Computed values

crystal  space group  experiment  method  remark  result
K2PtSb  Cmcm  -  r2SCAN+rVV10  -  largest atomic moment 0.13 μB; magnetisation 0.05 T; size of the spin polarisation at Fermi level 41 %; lead of parallel spins over the best other order 16 meV per magnetic atom
Co6MgP4  P-6m2  -  r²SCAN  -  largest atomic moment 0.49 μB; magnetisation 0.19 T; size of the spin polarisation at Fermi level 27 %; lead of parallel spins over the best other order 5 meV per magnetic atom
F2LiO2Os  I4_1md  -  r2SCANh  -  largest atomic moment 1.06 μB; magnetisation 0.00 T
MgMnInTe3  P3m1  -  r2SCAN+rVV10  -  largest atomic moment 4.29 μB; magnetisation 0.00 T; lead of parallel spins over the best other order -224 meV per magnetic atom
Li2MnO8V3  R3  -  r2SCAN+U  -  largest atomic moment 3.96 μB; magnetisation 0.00 T; lead of parallel spins over the best other order -2 meV per magnetic atom
MnPd2Ga4  P42/mmc  -  r²SCAN  -  largest atomic moment 3.15 μB; magnetisation 0.00 T; size of the spin polarisation at Fermi level 0.0 %; lead of parallel spins over the best other order -121 meV per magnetic atom
CoSbSe  P2/m  -  r²SCAN  the magnetic order is undecided  largest atomic moment 0.29 μB; magnetisation 0.04 T; size of the spin polarisation at Fermi level 14 %; lead of parallel spins over the best other order 4 meV per magnetic atom
FeISe  P2_1/c  -  r2SCAN+rVV10  -  largest atomic moment 3.42 μB; magnetisation 0.00 T; lead of parallel spins over the best other order -356.8 meV per magnetic atom
Li2Mo2O5Zn  Cm  -  r2SCAN+U  -  largest atomic moment 1.73 μB; magnetisation 0.00 T; lead of parallel spins over the best other order -181 meV per magnetic atom
Fe8N  I4/mmm  ordered moment = 2.8 μB (α'', powder, for Fe, 298 K, average over Fe sites, approximate, neutron diffraction), saturation magnetisation = 2.41 T (298 K)  r²SCAN  -  largest atomic moment 3.02 μB; magnetisation 2.43 T; size of the spin polarisation at Fermi level 39 %; lead of parallel spins over the best other order 143 meV per magnetic atom
Br2S2V  C2/m  -  r2SCAN+rVV10  -  largest atomic moment 1.26 μB; magnetisation 0.10 T
Ni2Si2U  P4/nmm  -  r²SCAN  -  largest atomic moment 2.12 μB; magnetisation 0.00 T; size of the spin polarisation at Fermi level 0.0 %; lead of parallel spins over the best other order -69 meV per magnetic atom
Cs2CrP2  P42/m  -  r2SCAN+rVV10  -  largest atomic moment 1.85 μB; magnetisation 0.00 T; lead of parallel spins over the best other order -13 meV per magnetic atom
F5KRu  C2/m  -  r²SCAN  -  largest atomic moment 1.17 μB; magnetisation 0.00 T; lead of parallel spins over the best other order -17 meV per magnetic atom
CrPRu  Pnma  -  LDA  -  largest atomic moment 1.75 μB; magnetisation 0.00 T; size of the spin polarisation at Fermi level 0.0 %; lead of parallel spins over the best other order -49 meV per magnetic atom
CuFeMnS3  Cm  -  r²SCAN  -  largest atomic moment 3.90 μB; magnetisation 0.00 T; lead of parallel spins over the best other order -301 meV per magnetic atom
CuCrO4  Cmcm  -  PBE  -  largest atomic moment 0.56 μB; magnetisation 0.00 T; lead of parallel spins over the best other order -27 meV per magnetic atom
LaEuScZrO6  Pc  -  r²SCAN  the magnetic order is undecided  largest atomic moment 6.67 μB; magnetisation 0.60 T; lead of parallel spins over the best other order 0.0 meV per magnetic atom
MgSc3  P6_3/mmc  -  PBE  -  largest atomic moment 0.18 μB; magnetisation 0.10 T; size of the spin polarisation at Fermi level 13 %; lead of parallel spins over the best other order 0.0 meV per magnetic atom
Ba2O6ReTa  Fm-3m  -  r²SCAN  -  largest atomic moment 1.08 μB; magnetisation 0.17 T; size of the spin polarisation at Fermi level 100 %; lead of parallel spins over the best other order 123 meV per magnetic atom
FeGeMg  P4/nmm  -  PBE  -  largest atomic moment 1.58 μB; magnetisation 0.00 T; size of the spin polarisation at Fermi level 0.0 %; lead of parallel spins over the best other order -24 meV per magnetic atom
F9NpTh  P422  -  r²SCAN  the magnetic order is undecided  largest atomic moment 1.79 μB; magnetisation 0.17 T; lead of parallel spins over the best other order 0.0 meV per magnetic atom
Fe2Mn5S8  Amm2  -  r²SCAN  -  largest atomic moment 4.16 μB; magnetisation 0.18 T; lead of parallel spins over the best other order -353 meV per magnetic atom
IrLi4O5  I4/m  -  r²SCAN  -  largest atomic moment 1.01 μB; magnetisation 0.00 T; lead of parallel spins over the best other order -122 meV per magnetic atom